H-transfer step from adsorbed Ru(C2H5)F4 to the Ru(0001) surface, Ru(C2H5)F4* → Ru(C2H4)F4* + H* | rev-vdW-DF2 (remark: this method puts whole depositions too far uphill) | ΔE_rxn (species adsorbed separately): -0.27 eV